Simulation summary

## monoclinic Sn₃Ba₂O₈ (C2/m, no. 12), Al(Sn) defect, site 2a at 0 0 0, in the growth that favours it most
r2SCAN with HSE06 band edges results
defect formation enthalpy with the Fermi energy at midgap: 1.64 eV

## O1-NiO₂, v(O) migration, ion charge: -2, path: the easiest that leads in all three directions
r2SCAN+U+rVV10 on a learned potential's paths results
migration energy for three-dimensional diffusion: 2.60 eV

## rhombohedral AlPtBa₂ (R3m, no. 160)
r2SCAN+rVV10 results
nearest-neighbour Pt–Al distance: 2.55 angstrom
nearest-neighbour Ba–Al distance: 3.41 angstrom
nearest-neighbour Ba–Pt distance: 3.41 angstrom

## CaAg2V4O12 (P4/nbm)
r2SCAN+SOC results
remark: The holes are so heavy that they may hop rather than move in bands, which the calculation assumes
intrinsic electrical conductivity divided by the relaxation time at 900 K: 2.4e-05 ×10¹⁸ per Ω m s